{"formula": "surface step RhCl3* + H* → RhCl2* + HCl* on an Rh(111) slab carrying 11.9 preadsorbed H atoms per nm²", "case": "slab cell with a surface area of 1.01 nm²", "xc": "rev-vdW-DF2", "remark": "the barrier may be too high, as the path starts above the reactants' lowest state; the barrier may be too low, as DFT didn't follow the whole path; DFT didn't follow the whole path", "stretched Rh-Cl bond length in the TS geometry (bond breaking) [Å]": 2.43, "Cl–H distance in the transition state, forming bond [Å]": 1.56, "TS imaginary mode frequency with a frozen slab (absolute value) [cm^-1]": 622, "net atomic Bader charges summed over the adsorbate in the transition state [e]": -0.38, "ΔZPE‡ (forward) [eV]": -0.08}